Simulation summary

HSE06 gives Hf6P2As (P-62m) a volume of 18 Å³ per atom.
HSE06+D3(BJ) predicts that triclinic C₆H₃F₅O₃Se (P-1, triclinic) (under an applied pressure of 1.5 GPa) has a volume of 11 Å³ per atom.
PBEsol gives IrAuS4 (P2/m) (+0.75% biaxial strain in the (001) plane) a volume of 18 Å³ per atom.
PBEsol predicts that orthorhombic NiCoB (Aem2, orthorhombic) (biaxial ε∥ = +0.75%, (100) plane) has a volume of 8 Å³ per atom.